DFT results

Crystal & Symmetry & Case & Functional & Result \\
\hline
FeSb2 & Pnnm & (110)-oriented surface, outermost layer Sb, subsurface Sb and 2 Fe & r2SCAN & E_surf 0.83 J/m^2 \\
Ba2Cr2CsF11 & I4/mmm & (001)-oriented surface, outermost layer half a layer of CsF, subsurface Cr & r²SCAN+U & perpendicular relaxation of the outermost fluorine atoms away from the slab's central plane -0.10 angstrom; perpendicular relaxation of the outermost cesium atoms away from the slab's central plane -0.19 angstrom \\
MoO3 & Cmcm & - & r²SCAN+rVV10 & vertical distance between the top and bottom atoms of a layer 6.34 angstrom; basal spacing of the crystal 7.04 angstrom; distance of closest approach between atoms of different layers 2.74 angstrom \\
HfO2 & Pca21 & interstitial Ar & r²SCAN with HSE06 band edges & ε(-/0) − Ev 4.97 eV; Ec − ε(-/0) 1.11 eV; ε(2-/-) − Ev 5.01 eV; Ec − ε(2-/-) 1.07 eV \\
SrLa3Te4 & Cmmm & (010) surface, ending in SrLaTe2 over La2Te2 and, on the other side, ending in La2Te2 over SrLaTe2 & r²SCAN+rVV10 & avg. surface energy γs 0.57 J/m^2; isotropic part of the mean tensile surface stress 0.8 N/m \\
NaCl-type PY & - & (110)-oriented surface, outermost layer PY, subsurface PY & r2SCAN & mean in-plane tensile surface stress 0.9 N/m \\
marcasite-type FeP2 & - & (101)-oriented surface, outermost layer P, subsurface Fe, from the bulk band edges & r2SCAN & E_vac − E_CBM 4.51 eV \\
(SbxBi1−x)2Se3 (x = 0.375) & Pnma & chemically disordered alloy & HSE06 & Ec(k ≈ (0, 0.14, 0)) − E_VBM 1.57 eV; Ec(k ≈ (0.27, 0.29, 0)) − E_VBM 1.59 eV; gap from the valence-band maximum to the conduction-band edge at zone-boundary k = (0.5, 0, 0) 1.80 eV \\
AgC3N3Rb2S3 & P21/c & (110)-oriented surface, outermost layer Rb, subsurface N and N & r2SCAN & position of filled surface states above the valence band edge 0.46 eV; unoccupied surface-state depth (Ec − Ess) 0.12 eV; mean in-plane tensile surface stress 0.0 N/m \\
BaIn2O4 & P21/c & K_Ba defect, 4e (0.08, 0.24, 0.44) & r²SCAN with HSE06 band edges & zero-phonon energy for electron capture at a centre of charge 0 1.99 eV; reorganization energy for electron capture by the q = 0 defect 0.98 eV; average phonon energy for electron capture in charge state 0 39 meV; Huang–Rhys factor (lower bound) for electron capture in the 0 charge state 25.1; classical NMP barrier (e⁻ capture, initial charge state 0) 0.26 eV; PL peak position for radiative electron capture by the 0 charge state 1.01 eV \\
diamond-cubic Si & - & interstitial Ni diffusion, net charge 0 & RPA+ on r²SCAN's orbitals & 3D migration barrier 0.10 eV \\
F6SnZr & P2/c & (011)-oriented surface, outermost layer F (out of ZrF), subsurface F, F, Zr (out of ZrF) and SnF & r²SCAN+rVV10 & perpendicular relaxation of the outermost fluorine atoms away from the slab's central plane -0.02 angstrom \\